Calculations on HfPt2In (space group P4/mmm) with HSE yield an energy of formation of -1.0 eV per atom.

With r²SCAN, we obtain for orthorhombic Al2In3P3As2 (space group #44) an energy of formation of -0.5 eV per atom.